Calculations on Cs8Au3I4 (space group C2/m) with r²SCAN+rVV10 yield a hole effective mass along the b axis of 2.6 m_0, a hole band mass in a direction inclined at 10° to [100] of 4.6 m_0 and a hole effective mass at 10° from the normal to the ab plane of 6.2 m_0.
Calculations on CuAlGeS4 (space group I-4) with r2SCAN yield an rms vibrational amplitude of sulfur in the c direction at 298 K of 0.098 angstrom and a root-mean-square displacement of sulfur perpendicular to the c axis at 298 K of 0.094 angstrom.
Calculations on Al<sub>4</sub>SiC<sub>4</sub> (space group P6<sub>3</sub>mc) with HSE06 + spin-orbit coupling yield an intrinsic Seebeck coefficient at 900 K of -787 μV/K.
Calculations on Rh<sub>2</sub>Se<sub>3</sub> (rhodium selenide) (space group Pbcn) with r²SCAN + spin-orbit coupling (remark: The undoped crystal's own electrons and holes change the coefficient by 10 μV/K or more up to 10²⁰ per cm³ at 300 K, up to 10²⁰ at 600 K and up to 10²¹ at 900 K, and the second set's often at heavier doping and lower temperature too. Those values, of which some even have their sign reversed, hang on the overlap, and on giving electrons and holes the same relaxation time. r2SCAN can close a real gap) yield a thermopower of the undoped material at 600 K assuming DOS-proportional scattering of 6 μV/K.
With HSE06, we obtain for the Sb 3d5/2 core level of ordered InSb<sub>0.75</sub>As<sub>0.25</sub> (space group P-43m) a BE relative to E<sub>F</sub> of 524.73 eV.
With HSE06, we obtain for Ge<sub>Ti</sub> in amorphous O<sub>66.67</sub>Ti<sub>33.33</sub> (remark: this method missed its lab check; a learned potential made the glass; only 2 of 6 sites gave a value) a site-to-site standard deviation of the vertical transition level (-2 → -1) relative to the valence band maximum of 0.34 eV.
With r²SCAN+rVV10 with HSE06 band edges, we obtain for trigonal CaZn<sub>2</sub>As<sub>2</sub>(0001) with a yellow TlI(010) overlayer (remark: this method missed its lab check) an electron barrier from the substrate into the film of -0.45 eV.
Calculations on NiPt<sub>3</sub> intermetallic (space group P4/mmm) with PBEsol yield an electronic mean free path λ at T = 300 K weighted by contribution to the current of 9.9 nm.
Calculations on MnBrCl (space group C2/m) with r²SCAN + spin-orbit coupling yield an orbital magnetic moment of manganese with spins along the b axis of 0.009 μB and a Mn orbital magnetic moment (spin quantization axis along [0.64 0 1]) of 0.009 μB.
Calculations on C on Sb's site in Y3Au3Sb4 (space group I-43d) with HSE06 (remark: further charges may be stable) yield a (-/+) defect level above the top of the valence band of 0.76 eV and a (-/+) defect level below the bottom of the conduction band of 0.21 eV.
Calculations on Y<sub>8</sub>C<sub>5</sub> (yttrium carbide) (space group C2/m) with r2SCAN yield a Drude plasma frequency of 0.77 eV, an rms band velocity at the Fermi level of 1.96 ×10⁵ m/s, a figure of merit ρ<sub>0λ</sub> of 175 ×10⁻¹⁶ Ω m², a lowest plasma frequency ω<sub>p</sub> of 0.61 eV, an ω<sub>p</sub>,max of 0.96 eV and a resistivity scaling figure of merit ρλ for the best axis of 122 ×10⁻¹⁶ Ω m².
Calculations on CaFeSn(PO4)3 (space group R3c) (at 300 K) with r²SCAN+U yield a phonon thermal conductivity in the a direction inside one 100 nm grain of 2.0 W/(m K), a lattice thermal conductivity κ<sub>L</sub> of an individual 100 nm crystallite along the b axis of 2.0 W/(m K) and an intragranular κ<sub>lat</sub> along the c axis (grain size 100 nm) of 1.6 W/(m K).
With r²SCAN+rVV10, we obtain for Rb8Br4Cl3 (space group C2/m) an effective mass of electrons of 0.89 m_0.
Calculations on the 193Ir Mössbauer spectrum of CoNiIr2 (space group C2/m) with r2SCAN yield an Ir quadrupole splitting of 0.66 mm/s, an iridium electric field gradient (V<sub>zz</sub>) of 4.22 ×10²¹ V/m² and an asymmetry parameter of the electric field gradient at Ir of 0.29.
With r2SCAN, we obtain for neutral V<sub>Mg</sub> in MgNi<sub>4</sub>Cu intermetallic (space group F-43m) (magnesium chemical potential at its upper limit) (remark: ends as another defect, in which one Ni atom has moved into the empty site) a Δμ<sub>tot</sub> of 2.4 μB.
With PBE0, we obtain for a Sr<sub>La</sub>-Hf<sub>Al</sub> pair in rhombohedral lanthanum aluminium oxide (space group R-3c) a (+/2+) defect level above the top of the valence band of 0.40 eV and a (0/+) defect level above the top of the valence band of 0.46 eV.
Calculations on magnesium tetraphosphide (MgP<sub>4</sub>) (space group P2<sub>1</sub>/c) with HSE06 + spin-orbit coupling yield an intrinsic Seebeck coefficient at 600 K of -55 μV/K.
With HSE06, we obtain for Ba<sub>5</sub>Ge<sub>2</sub>Sb (space group I4/mcm) a theoretical minimum direct band gap of 0.22 eV and a bandgap calculated with spin–orbit coupling (SOC) of 0.22 eV.
With HSE06 + spin-orbit coupling, we obtain for the In<sub>0.25</sub>Ga<sub>0.75</sub>P<sub>0.3125</sub>Sb<sub>0.6875</sub>/InAs heterojunction grown on GaSb(001) an electron barrier from the first layer into the second layer of -0.654 eV and a theoretical band gap E<sub>g</sub> of the first layer of 0.453 eV.
With r²SCAN+rVV10 and r²SCAN, we obtain for potassium chloropalladite (K<sub>2</sub>PdCl<sub>4</sub>) (space group P4/mmm) an electron polaron effective mass of 3.5 m_0.
Calculations on Y<sub>3</sub>MgAu<sub>2</sub> intermetallic (space group P4/mmm) with r2SCAN yield a gold electric field gradient (V<sub>zz</sub>) of -5.77 ×10²¹ V/m² and an asymmetry parameter of the electric field gradient at Au of 0.00.
Experiment gives Au on TiO2 a work of adhesion of 0.71 J/m² ((110) face, solid metal particles, ultrahigh vacuum, HRSEM particle shape). With r²SCAN+rVV10, we obtain for a film of Au(111) on rutile-structured TiO<sub>2</sub>(110) (remark: this method failed a lab check: a work of adhesion's change between two substrates) a work of interfacial separation per unit area of 0.53 J m-2, an adhesion energy W<sub>ad</sub> (capped at twice the metal's surface energy) of 0.53 J m-2 and a θ<sub>c</sub> of 125 °.
Calculations on tsumoite (bismuth monotelluride) with r²SCAN + spin-orbit coupling (remark: The undoped crystal's own electrons and holes change the coefficient by 10 μV/K or more up to 10²⁰ per cm³ at 300 K, up to 10²⁰ at 600 K and up to 10²⁰ at 900 K, and the second set's often at heavier doping and lower temperature too. Those values, of which some even have their sign reversed, hang on the overlap, and on giving electrons and holes the same relaxation time. r2SCAN can close a real gap. HSE06 gives these bands no gap) yield a thermoelectric power of the undoped crystal parallel to the a axis at 600 K of 13 μV/K, a thermoelectric power of the undoped crystal parallel to the a axis at 900 K of -28 μV/K, an undoped thermopower at 300 K with ∇T along c of 3 μV/K, an undoped thermopower at 600 K with ∇T along c of -78 μV/K and an undoped thermopower at 900 K with ∇T along c of -148 μV/K.
Calculations on TiIrAl<sub>3</sub> intermetallic (space group Pm-3m) with r2SCAN yield a magnitude of e²qQ/h at the Ir site of 31.1 MHz and a maximum iridium nuclear quadrupole resonance (NQR) frequency of 16.3 MHz.